DFT results

Compound; System; Theory; Remark; Result
Si(100)-2×1 surface saturated with H–Si–Si–NH2 dimers, all oriented the same way within a row; "Cl atom (bonded to Mo; one of 2 alike) of intact adsorbed MoO2Cl2, coverage 0.85 per nm²"; r2SCAN ΔSCF on r2SCAN+rVV10 geometries; "not checked against measurements; at best metastable, as a reacted form is lower"; "Cl 2p3/2 core-electron binding energy shift (ΔCEBE) relative to Cl bound to Mo in an isolated MoO2Cl2 molecule -4.01 eV; initial-state part of BE(Cl 2p3/2) − BE(2p3/2 of Mo-bonded Cl in MoO2Cl2 gas) -2.47 eV; final-state component ΔE_final of the Cl 2p3/2 shift from Cl bonded to Mo in MoO2Cl2 gas -1.54 eV"
(101)-oriented α-cristobalite SiO2 with a single-silanol surface concentration of 4.9 × 10¹⁴ cm⁻²; "Cl atom (in CH3AlCl; bonded to Al; accepting an H bond from O) of the adsorbed product of the step O-H* + AlMe2Cl → O-AlMeCl* + CH4, coverage 0.61 per nm²"; PBEsol ΔSCF on r2SCAN+rVV10 geometries; "not checked against measurements; the product may have lower forms"; core-level Cl 2p3/2 binding-energy shift (relative to Cl bonded to Al in gaseous AlMe2Cl) -0.49 eV
Mo(110), with half a layer of O in threefold hollows (2×1); Cl atom (bonded to 3 Mo of the surface) of reacted HCl (split into Cl (on Mo) and H (on Mo)), coverage 0.89 per nm²; PBEsol ΔSCF on r2SCAN+rVV10 geometries; "not checked against measurements; other products may be lower"; Cl 2p3/2 XPS chemical shift referenced to Cl bonded to H in the free HCl molecule after addition of the adsorbate-free surface's work function -3.25 eV
(0001) face of ruthenium with 25% of its hcp hollows filled by oxygen in a 2×2 superstructure; Cl atom (bonded to 3 Ru of the surface) of reacted BCl3 (split into BCl2 (on O and Ru) and Cl (on Ru)), coverage 0.99 per nm²; r2SCAN ΔSCF on r2SCAN+rVV10 geometries; "not checked against measurements; other products may be lower"; "Cl 2p3/2 XPS chemical shift referenced to Cl bonded to B in the free BCl3 molecule after addition of the adsorbate-free surface's work function -2.90 eV; initial-state Cl 2p3/2 chemical shift referenced to B-bonded Cl in the free BCl3 molecule, after adding the surface's pre-adsorption work function 0.66 eV; Cl 2p3/2 BE shift due to final-state effects, referenced to Cl bound to B in BCl3 vapor (WF of the adsorbate-free surface added to the BE) -3.56 eV"